ZnInGaO₄ (R3m, no. 160), Ir replacing In (IrIn); r²SCAN with HSE06 band edges; zero-phonon line for hole capture in charge state 0 1.95 eV; reorganisation energy λ for hole capture by a centre of charge 0 0.69 eV; mean phonon energy ħω for hole capture at q = 0 61 meV; lower bound on the Huang–Rhys factor S for hole capture in charge state 0 11.2; classical barrier ΔE_b for non-radiative hole capture in the 0 charge state 0.58 eV; spectral width of the emission at room temperature (h⁺ capture, initial q = 0) 0.53 eV
bare Pt(111) surface, reaction Si(nPr)(OMe)3 → Si(nPr)(OMe)2* + OMe* (Si(nPr)(OMe)3 = trimethoxy(propyl)silane), simulation cell cross-section 1.07 nm²; optB88-vdW//r²SCAN+rVV10 (remark: not checked against measurements; its electronic state is in doubt); reaction energy from the separated reactants to the adsorbed products -0.49 eV
WO₂Cl₂ on tetragonal WSi₂(112) with Si termination; detailed balance with unit sticking on optB88-vdW//rev-vdW-DF2 (remark: the same calculation in rev-vdW-DF2 missed its lab check on binding energies); log10 k_des(200 °C) in s⁻¹ -12.8; log10 k_des(300 °C) in s⁻¹ -7.4; log10 k_des(400 °C) in s⁻¹ -3.7
ZnTe (F4̄3m, no. 216), γ-line for a rigid shift of 1/2[11̄0] on the (111) plane, shuffle set, p = 10×10²⁰ cm⁻³; r²SCAN; magnitude of the slip vector 4.324 Å